Sc₅Si₃ (P6₃/mcm, #193), Fe incorporated on the Si sublattice (Fe_Si), 1 in 12 by DFT (r2SCAN) -> substitution energy E_sub 3.12 eV
Ruddlesden–Popper Sr3V2O7 (I4/mmm), Br substituting for O (site 2 of 3), 1 in 28 by DFT (r2SCAN) (remark: doubtful: two programs disagree under PBEsol) -> max. atomic spin moment m_s 1.087 μB
Cd4S3Te (R3m), (11-20) surface, 10.6 Å film by hybrid DFT (HSE06) -> theoretical E_g 1.92 eV
monoclinic Sr₂SiO₄, Ru incorporated on the Sr sublattice (Ru_Sr) (17-fold site), 1 in 8 by DFT (PBEsol) -> net spin magnetization integrated over the cell 4 μB, max. atomic spin moment m_s 2.677 μB
Zr₅CaN₆, (010)-cut slab, about 15 Å thick ({110} on the underlying cubic axes) by DFT (PBEsol) -> unit-cell parameter a 5.614 Å, lattice parameter b 5.617 Å, nearest-neighbor distance averaged over all atoms 2.212 Å, geometric thickness (center to center of the outermost atoms) 12.88 Å
NiHfP (P6̄m2, #187) by r2SCAN+rVV10 -> D(E) averaged from about 0.4 eV below to about 0.4 eV above E_F 0.455 states/eV per atom
LiNaPb2Br5Cl (P1) by hybrid DFT (HSE06) -> theoretical E_g 4.02 eV
AlCd₂AgS₄ (I4̄2m, #121) by DFT (r2SCAN) -> G_H 18.76 GPa, E_VRH 51.32 GPa, C11 81.87 GPa, C12 57.71 GPa, C13 57.58 GPa, C33 75.53 GPa